Crystal	Space group	Method	Electronic DOS at the Fermi energy [per eV per atom]
ScZr2Ir3	P-3m1, No. 164	r2SCAN	0.83